With DFT-HSE06, we obtain for AsGdNi (space group P6$_{3}$/mmc) a net moment of 2.36 μB/atom.
With DFT-HSE06, we obtain for Co$_{2}$GeNi$_{2}$Si (space group P4mm) a net moment of 0.55 μB/atom.
With DFT-PBEsol, we obtain for RuW (space group Pm-3m) (constrained to the TiRu lattice) (remark: doubtful) a net moment of 0.30 μB/atom.
With DFT-HSE06, we obtain for CoMn$_{9}$Pt$_{2}$ (space group P-3m1) (remark: not the ground state; doubtful: the run may have ended in a false, metastable or unconverged electronic or spin state) a net moment of 1.11 μB/atom.